crystal, case, functional, remark, result
Ni atom inserted into amorphous SnO₂, mean over cells' lowest sites, DD-PBE0 on r²SCAN geometries, not checked against measurements; a learned potential made the glass; charge or spin leaves the guest in some cells; an electronic state is unsure, (3+/2+) charge transition level above the VBM 1.59 eV
antipolar orthorhombic (Pbca) ZrO2 with N on 3.12% of the anion sites and compensating vacancies on 1.56% of the O sites, "clamped to the polar phase's (001) plane at 0% biaxial strain, in its own lowest orientation, Zr32O61N2 cell", r²SCAN+rVV10, -, mean Bader charge on Zr atoms 2.67 e; mean Bader charge on O atoms -1.35 e; mean Bader charge on N atoms -1.68 e
reaction NiCp(NO)* → Ni(Cp)* + NO* on Ni/Si-terminated NiSi(111) precovered with 2.6 H per nm², 1.16 nm² cell, RPBE//rev-vdW-DF2, "the layer rearranges into a higher form than its reference, and a lower one may exist", "activation barrier relative to the adsorbed reactant 0.00 eV; apparent activation energy relative to the gas-phase reactant -0.51 eV; ETS(covered) − ETS(clean), both relative to the gas phase 0.50 eV"
the gas-phase ligand exchange Sn(CH3)4 + Zn(C2H5)2 → Sn(C2H5)(CH3)3 + Zn(C2H5)(CH3), -, ωB97X-D3(BJ), -, "entropy of the singlet transition state relative to the separated reactants at 298 K and 1 bar -189.9 J/(mol K); ΔZPE‡ (singlet, relative to separated reactants) 3.3 kJ mol⁻¹"